| Crystal | Symmetry | System | Theory | Result |
|---|---|---|---|---|
| Cu3ZrO4 (copper zirconium oxide) | C2/m | - | r²SCAN | density 5.45 g/cm^3; ΔE vs. competing phases 110 meV atom⁻¹; cohesive energy Ec 5.27 eV/atom |
| Y3ZrP4 (yttrium zirconium phosphide) | R-3m | - | r²SCAN | modulus of elasticity in shear 72 GPa; Young's modulus E 174 GPa |
| NiAlBO4 | Pnma | - | r2SCAN+U | B0 202 GPa |
| BaTeO6S | P2_12_12_1 | - | r²SCAN | ΔHf -1.89 eV/atom |
| NiIn4C2 (nickel indium carbide) | P2_1 | - | r²SCAN | density 4.73 g/cm^3; ΔE vs. competing phases 80 meV atom⁻¹; cohesive energy Ec 4.22 eV/atom; DOS at EF 0.27 per eV per atom |
| Lu2Fe9Ga | P-6m2 | (11-22) surface | r²SCAN | E_vac − EF 4.07 eV |
| Sr4ON2 | P4122 | - | r²SCAN | density 4.25 g/cm^3; ΔE vs. competing phases 70 meV atom⁻¹; cohesive energy Ec 4.07 eV/atom; DOS at EF 0.02 per eV per atom |
| Li4NiCuN2 (lithium nickel copper nitride) | P-3m1 | - | r²SCAN | V/N 10.7 A^3/atom |
| Cu3NiO6 (copper nickel oxide) | R-3 | - | r2SCAN+U | density 6.15 g/cm^3; ΔE vs. competing phases 62 meV atom⁻¹; DOS at EF 0.17 per eV per atom |
| LaFe3O6 (lanthanum iron oxide) | C2 | - | r²SCAN | largest local moment 3.71 μB; Js 0.00 T; energy advantage of parallel spin alignment over the best alternative arrangement -262 meV per magnetic atom |
| CuMg4Ni3O8 (copper magnesium nickel oxide) | C2/m | - | r2SCAN+U | V/N 9.3 A^3/atom |
| BeCoS2 (beryllium cobalt sulfide) | R3m | - | r²SCAN | net magnetization 0.00 μ_B/atom |